Simulation summary

Formula & Case & Theory & Remark & Result \\
\hline
C diffusion along the Cu(111)/N-terminated TiN(111) coincidence interface & matched at 4:3 surface cells, rotated by 30°, TiN strained by -2.4% and -2.4% & DFT-r2SCAN & this method missed its lab check; an idealized interface & E$_{m}$(C_i) along [$\bar{1}$01] 1.03 eV; E$_{m}$(C_i) along [1$\bar{2}$1] 1.03 eV \\
diffusion of carbon along the Σ3 (111)[1$\bar{1}$0] symmetrical tilt grain boundary in body-centered cubic tungsten & - & DFT-r2SCAN & this method missed its lab check & E$_{m}$(C_i) along [1$\bar{1}$0] 2.50 eV; E$_{m}$(C_i) along [11$\bar{2}$] 2.50 eV \\
bulk diffusion of carbon in bcc tantalum & - & DFT-r2SCAN & this method missed its lab check & migration barrier of interstitial C 1.58 eV \\